Simulation summary

We ran r2SCAN meta-GGA on vacancy-mediated migration of sodium in tantalum hemicarbide (Ta2C) (P-3m1, trigonal) (replacing tantalum, with a tantalum-site vacancy as its partner) and found that its μ(Na) at the transition state is 0 μ_B, its relaxation volume ΔV_rel at the transition state is -0.1 Å³, its nearest sodium-carbon distance at the transition state is 2.33 Å and its nearest sodium-tantalum distance at the transition state is 2.83 Å.